Simulation summary

SnCaBeSiP4 (I-4) / MGGAC (remark: doubtful) / electron effective mass: 0.52 electron masses
potassium silver yttrium chloride (KAg2YCl6) (R-3), lattice parameters set to KAg2BiCl6 values / r²SCAN / static dielectric constant: 6.9